{"compound": "Ag1 Mg3 Zn2", "space_group": "Amm2", "method": "PBEsol", "N(E) within ~0.4 eV of EF [states/eV per atom]": 0.269, "largest normal-mode wavenumber at the simulation cell's Brillouin-zone center [cm^-1]": 297.1, "excess enthalpy over a mechanical mixture of P-62m AgZn5 and P-62m AgMg5 [meV per atom]": -35.25}
{"compound": "As1 Bi2 P1 Sc4", "space_group": "P2/m", "method": "HSE06", "N(E) within ~0.4 eV of EF [states/eV per atom]": 0.173, "G_VRH [GPa]": 46.96, "isotropic Young's modulus in the Voigt–Reuss–Hill (VRH) scheme [GPa]": 117.8, "largest normal-mode wavenumber at the simulation cell's Brillouin-zone center [cm^-1]": 280.2, "Poisson's ratio (Hill)": 0.254, "polycrystalline P-wave velocity [km s⁻¹]": 4.732}
{"compound": "Ba1 Ca1 In2 O2 Sr4", "space_group": "I4/mmm", "method": "LDA", "N(E) within ~0.4 eV of EF [states/eV per atom]": 0.650}
{"compound": "Ba1 Bi1 P1 Zn2", "space_group": "F222", "method": "r2SCAN", "N(E) within ~0.4 eV of EF [states/eV per atom]": 0.257, "largest normal-mode wavenumber at the simulation cell's Brillouin-zone center [cm^-1]": 205.9, "excess enthalpy over a mechanical mixture of I4/mmm BaZn2Bi2 and I4/mmm BaZn2P2 [meV per atom]": 83.54}
{"compound": "Re1 Sn4", "space_group": "Fmmm", "system": "cell parameters taken from MnSn4", "method": "HSE12s", "N(E) within ~0.4 eV of EF [states/eV per atom]": 0.322}
{"compound": "Y2AsO2", "space_group": "I4/mmm", "method": "TM", "N(E) within ~0.4 eV of EF [states/eV per atom]": 0.197}
{"compound": "InGaSb2", "space_group": "P4/nmm", "method": "HISS", "N(E) within ~0.4 eV of EF [states/eV per atom]": 0.329}
{"compound": "C6 V5 Zr1", "space_group": "P4/mmm", "system": "cell parameters taken from ZrTi5C6", "method": "PBEsol", "N(E) within ~0.4 eV of EF [states/eV per atom]": 0.647}
{"compound": "Ni4Au", "space_group": "C2/m", "method": "PBEsol", "N(E) within ~0.4 eV of EF [states/eV per atom]": 1.427, "spin polarization near the Fermi level [%]": -64.57, "largest normal-mode wavenumber at the simulation cell's Brillouin-zone center [cm^-1]": 292.4, "maximum site-projected spin moment [Bohr magnetons]": 0.691}
{"compound": "Ag3 Cu5", "space_group": "Cmmm", "method": "vdW-DF-cx", "N(E) within ~0.4 eV of EF [states/eV per atom]": 0.293}
{"compound": "Ni2 O4 Pb1", "space_group": "Fd-3m", "method": "PBEsol+SOC", "N(E) within ~0.4 eV of EF [states/eV per atom]": 0.535, "maximum site-projected spin moment [Bohr magnetons]": 1.200, "maximum on-site orbital magnetic moment (absolute value) [Bohr magnetons]": 0.108}
{"compound": "Co1 Pt4 Zn1", "space_group": "P4/mmm", "method": "PBEsol+SOC", "N(E) within ~0.4 eV of EF [states/eV per atom]": 0.839, "maximum site-projected spin moment [Bohr magnetons]": 1.945, "maximum on-site orbital magnetic moment (absolute value) [Bohr magnetons]": 0.061}
{"compound": "Fe6BSi2", "space_group": "P-62m", "method": "r²SCAN-L", "N(E) within ~0.4 eV of EF [states/eV per atom]": 0.538, "spin polarization near the Fermi level [%]": -42.89, "maximum site-projected spin moment [Bohr magnetons]": 2.294}
{"compound": "Nb1 Ta1 Te2", "space_group": "P-62m", "method": "PBEsol", "N(E) within ~0.4 eV of EF [states/eV per atom]": 0.699, "G_VRH [GPa]": 68.00, "isotropic Young's modulus in the Voigt–Reuss–Hill (VRH) scheme [GPa]": 175.1, "largest normal-mode wavenumber at the simulation cell's Brillouin-zone center [cm^-1]": 237.2, "excess enthalpy over a mechanical mixture of P-6m2 NbTe and P-6m2 TaTe [meV per atom]": -5.139, "Poisson's ratio (Hill)": 0.287}
{"compound": "Al3GaN2AsP", "space_group": "Cm", "method": "PBEsol", "N(E) within ~0.4 eV of EF [states/eV per atom]": 0.162, "largest normal-mode wavenumber at the simulation cell's Brillouin-zone center [cm^-1]": 547.9, "excess enthalpy over a mechanical mixture of Cmm2 Al3GaN2As2 and Cmm2 Al3GaN2P2 [meV per atom]": 4.679}
{"compound": "Al2 Nb1 Pt1", "space_group": "Cmmm", "method": "r2SCAN", "N(E) within ~0.4 eV of EF [states/eV per atom]": 0.419}
{"compound": "TaAs2", "space_group": "P-1", "method": "PBEsol", "N(E) within ~0.4 eV of EF [states/eV per atom]": 0.125, "largest normal-mode wavenumber at the simulation cell's Brillouin-zone center [cm^-1]": 277.3}
{"compound": "B8 Ba1 Ca1 Nb2", "space_group": "Immm", "method": "optB88-vdW", "N(E) within ~0.4 eV of EF [states/eV per atom]": 0.273}
{"compound": "Ca2 In1 Mg3 Zn4", "space_group": "C222", "method": "PBEsol", "N(E) within ~0.4 eV of EF [states/eV per atom]": 0.509, "largest normal-mode wavenumber at the simulation cell's Brillouin-zone center [cm^-1]": 279.3}
{"compound": "In3 Pb2 Sb3 Sn1", "space_group": "R3", "method": "PBEsol", "N(E) within ~0.4 eV of EF [states/eV per atom]": 0.406, "G_VRH [GPa]": 18.11, "isotropic Young's modulus in the Voigt–Reuss–Hill (VRH) scheme [GPa]": 47.42, "largest normal-mode wavenumber at the simulation cell's Brillouin-zone center [cm^-1]": 131.7, "excess enthalpy over a mechanical mixture of P3m1 InSnSb and P3m1 InPbSb [meV per atom]": 2.191, "Poisson's ratio (Hill)": 0.309}
{"compound": "Rh2IrCu3", "space_group": "Amm2", "method": "HSE06", "N(E) within ~0.4 eV of EF [states/eV per atom]": 0.631}
{"compound": "Pt2 S2 Se1 Te1", "space_group": "P1", "method": "r²SCAN+D3(BJ)", "N(E) within ~0.4 eV of EF [states/eV per atom]": 0.228}
{"compound": "Nb2TiSnS8", "space_group": "P-1", "method": "HSE12s+SOC", "N(E) within ~0.4 eV of EF [states/eV per atom]": 0.347}
{"compound": "Co2 Mg1 Ni2 Sc1", "space_group": "Imm2", "method": "LDA", "N(E) within ~0.4 eV of EF [states/eV per atom]": 1.154, "spin polarization near the Fermi level [%]": -33.11, "maximum site-projected spin moment [Bohr magnetons]": 0.926}